First-principles data

We ran GGA-PBE on a (001) film of Cu2Sb (about 12 Å thick, with Pb for the outermost Sb) and found that its average nearest-neighbour interatomic distance is 2.621 Å, its thickness d from the bottommost to the topmost atom is 10.65 Å and its substituent–host nearest-neighbor distance in the film is 2.944 Å. We ran GGA-PBE on the (110) surface of B2 CoFe (Pm-3m) (8.0 Å film) and found that its average nearest-neighbour interatomic distance is 2.418 Å, its slab thickness d between the centres of the outermost atoms is 6.080 Å and its shortest interatomic distance is 2.369 Å. When tetragonal FePdSi2Zr (100) (I-4m2) (3.9 Å film) is calculated with GGA-PBE (remark: doubtful), the average nearest-neighbour interatomic distance is 2.339 Å, the slab thickness d between the centres of the outermost atoms is 2.714 Å and the shortest interatomic distance is 2.252 Å. We ran GGA-PBEsol on orthorhombic Pb3SSe2 (100) (Immm) (4.3 Å film) and found that its average nearest-neighbour interatomic distance is 2.748 Å, its slab thickness d between the centres of the outermost atoms is 1.998 Å and its shortest interatomic distance is 2.691 Å. We ran GGA-PBEsol on hexagonal AgCuLa2Si2 (11-20) (P-6m2) (6.4 Å film) and found that its average nearest-neighbour interatomic distance is 2.609 Å, its slab thickness d between the centres of the outermost atoms is 4.602 Å and its shortest interatomic distance is 2.327 Å. We ran GGA-PBE on a (100) thin film of N2ScY (about 8 Å thick ({110} on the underlying cubic axes), with La for the outermost Y) and found that its average nearest-neighbour interatomic distance is 2.222 Å, its thickness d from the bottommost to the topmost atom is 7.073 Å and its substituent–host nearest-neighbor distance in the film is 2.275 Å. When tetragonal GeMoSi (110) (I4mm) (11.6 Å film) is calculated with GGA-PBE, the average nearest-neighbour interatomic distance is 2.584 Å, the slab thickness d between the centres of the outermost atoms is 9.510 Å and the shortest interatomic distance is 2.511 Å. When monoclinic Au2Cu3 (001) (C2/m) (11.1 Å film) is calculated with GGA-PBEsol, the average nearest-neighbour interatomic distance is 2.547 Å, the slab thickness d between the centres of the outermost atoms is 9.386 Å and the shortest interatomic distance is 2.496 Å. We ran GGA-PBE on tetragonal Si3TiV4 (101) (I4/mcm) (8.5 Å film) and found that its average nearest-neighbour interatomic distance is 2.459 Å, its slab thickness d between the centres of the outermost atoms is 6.842 Å and its shortest interatomic distance is 2.391 Å. When a two-dimensional crystal of monoclinic MoS6W2 (Cm) (2 layers) is calculated with PBE+D3(BJ), the average nearest-neighbour interatomic distance is 2.404 Å, the thickness d from the bottommost to the topmost atom is 9.197 Å and the mean interlayer spacing ⟨d⟩ is 6.050 Å. We ran rev-vdW-DF2 on a two-dimensional crystal of 1T-chromium ditelluride (1 layer) and found that its average nearest-neighbour interatomic distance is 2.689 Å, its thickness d from the bottommost to the topmost atom is 3.325 Å and its length of lattice vector a is 3.662 Å. When orthorhombic Al2CoCu (010) (Cmmm) (5.6 Å film) is calculated with DFT-LDA, the average nearest-neighbour interatomic distance is 2.362 Å, the slab thickness d between the centres of the outermost atoms is 4.295 Å and the shortest interatomic distance is 2.321 Å. When chalcopyrite copper indium selenide (110) (I-42d) (6.1 Å film) is calculated with GGA-PBEsol, the average nearest-neighbour interatomic distance is 2.402 Å, the slab thickness d between the centres of the outermost atoms is 4.489 Å and the shortest interatomic distance is 2.324 Å. We ran DFT-LDA on orthorhombic CN2NbTa2 (010) (Amm2) (4.6 Å film) and found that its average nearest-neighbour interatomic distance is 2.006 Å, its slab thickness d between the centres of the outermost atoms is 3.482 Å and its shortest interatomic distance is 1.991 Å. We ran GGA-PBEsol on monoclinic Fe2GeS2Se (010) (Pc) (16.9 Å film) (remark: doubtful) and found that its average nearest-neighbour interatomic distance is 2.206 Å, its slab thickness d between the centres of the outermost atoms is 15.95 Å and its shortest interatomic distance is 2.099 Å. We ran GGA-PBE on the (010) surface of PbGeO4 (Cmmm) (13.7 Å film) and found that its average nearest-neighbour interatomic distance is 1.981 Å, its slab thickness d between the centres of the outermost atoms is 12.88 Å and its shortest interatomic distance is 1.887 Å. When the (110) surface of monoclinic GaAlO3 (C2/m) (11.6 Å film) is calculated with GGA-PBEsol, the average nearest-neighbour interatomic distance is 1.779 Å, the slab thickness d between the centres of the outermost atoms is 10.92 Å and the shortest interatomic distance is 1.672 Å. When a sheet of ScGe2SbS5 (P3m1) (1 layer) is calculated with r²SCAN+rVV10, the average nearest-neighbour interatomic distance is 2.626 Å, the thickness d from the bottommost to the topmost atom is 12.40 Å and the length of lattice vector a is 3.803 Å. We ran GGA-PBE on the (100) surface of CSi2 (Imm2) (4.8 Å film) and found that its average nearest-neighbour interatomic distance is 1.940 Å, its slab thickness d between the centres of the outermost atoms is 4.278 Å and its shortest interatomic distance is 1.815 Å. When the (010) surface of YGaAl2N4 (C2/m) (6.1 Å film) is calculated with r²SCAN, the average nearest-neighbour interatomic distance is 1.901 Å, the slab thickness d between the centres of the outermost atoms is 6.155 Å and the shortest interatomic distance is 1.801 Å. When tetragonal BiKMg (100) (P4/nmm) (12.2 Å film) is calculated with r²SCAN, the average nearest-neighbour interatomic distance is 3.142 Å, the slab thickness d between the centres of the outermost atoms is 9.950 Å and the shortest interatomic distance is 2.819 Å. When a two-dimensional crystal of trigonal Ga2SSe (P3m1) (3 layers) is calculated with PBE+D3(BJ), the average nearest-neighbour interatomic distance is 2.409 Å, the thickness d from the bottommost to the topmost atom is 20.33 Å and the mean interlayer spacing ⟨d⟩ is 7.805 Å. When tetragonal In2N5Sc3 (110) (I4/mmm) (4.5 Å film) is calculated with GGA-PBEsol, the average nearest-neighbour interatomic distance is 2.168 Å, the slab thickness d between the centres of the outermost atoms is 2.383 Å and the shortest interatomic distance is 2.091 Å. We ran GGA-PBEsol on the (001) surface of TiRuGe (P4/nmm) (18.2 Å film) and found that its average nearest-neighbour interatomic distance is 2.581 Å, its slab thickness d between the centres of the outermost atoms is 15.50 Å and its shortest interatomic distance is 2.549 Å.